zinc blende GaN with Sr on 12.5% of the cation sites and Ti on 12.5% of the cation sites (stress-free, one quasi-random Ga36Sr6Ti6N48 cell) was studied in r²SCAN+rVV10 (remark: not checked against measurements; sensitive to the k-mesh or electronic state), where its total energy difference with respect to the wurtzite phase equals 24.3 meV per formula unit.

Within DFT-PBEsol, zb-AlN:Cr with Cr on 4.17% of cation sites (fully relaxed, single Al46Cr2N48 SQS) (remark: not checked against measurements) is found to have a total energy difference with respect to the wurtzite phase of 39.3 meV per formula unit.